Computed values

CuAgAu2Ga4O8 (space group C2/m) was studied in r2SCAN, where its ΔEf equals -1.41 eV atom⁻¹.
Within PBEsol, the Zn₅S₂SeTe₂ (112̄0) surface (space group R3m) (6.0 Å thick layer) is found to have an electron affinity of 3.53 eV.
IrPt4Ni5 (space group P4/mmm) was studied in HSE06, where its net magnetic moment μ equals 0.77 Bohr magnetons per atom.
A film with its surfaces parallel to the (100) planes of Ba₃Al₂GeSi (ca. 11 Å thick, in the ordered crystal's own setting, outermost Al sites occupied by Mg) was studied in vdW-DF2, where its calculated Eg equals 0.00 eV.